Within r2SCAN with HSE06 band edges, Cl on S's site in 10H-ZnS [P63mc] (site 2b at 1/3 2/3 0.18) (remark: further charges may be stable) is found to have a (+/-) level relative to the valence band maximum of 3.32 eV and a (+/-) level's depth below the conduction band minimum of 0.06 eV.